Crystal & Space group & Method & Mean electron mass [electron masses] \\
\hline
Zn4Se2STe & I-42m & r2SCAN & 0.14 \\
Ti₂Si₃C₅ & #156 & OFR2 & 0.71 \\
MgCdZn2S4 & R3m & PBEsol & 0.17 \\
ZrTi2Pd3Si3 & P3m1 & LDA & 0.97 \\